Computed values

formula, space group, system, theory, remark, result
tetragonal SrCaSn2O6, No. 121, -, DFT-PBE, without LO-TO splitting, highest-frequency Γ mode without LO–TO splitting 716 cm^-1
Co3Ge2, P-6m2, -1.5% uniaxial strain along [0001], CHGNet 0.3.0 (machine-learned potential), -, average volume per atom 12.9 Å³ per atom